Computed values

PdTi [P4/nmm, no. 129] | MS2 | density of states within about 0.2 eV of the Fermi level: 1.110 states/eV per atom | mean Fermi velocity: 2.537 10⁵ m/s
AuC$_{2}$HgTa$_{4}$ [P$\bar{6}$m2, no. 187] | HSE06 | density of states within about 0.2 eV of the Fermi level: 0.310 states/eV per atom